DFT results

orthorhombic CuCo2Sn2 (space group #51) by TM → N(E) within ~0.4 eV of EF 0.604 states/eV per atom, spin polarisation in the vicinity of the Fermi level -9.70 %, largest atomic spin magnetic moment 0.547 Bohr magnetons
tetragonal Pd4Au5 (space group #139) by LDA → N(E) within ~0.2 eV of EF 0.533 states/eV per atom
rhombohedral InGeBr3 (space group #148), (10-11) face, slab thickness = 12.2 Å by v2-sregTM → electron affinity 3.43 eV
VMn2As (space group Fm-3m), (110) surface, 4.0 Å film by PBEsol+DMFT → largest persistent d-electron local moment in the paramagnet 1.286 Bohr magnetons, maximum equal-time d-shell moment 2.347 Bohr magnetons, quasiparticle mass renormalisation 2.466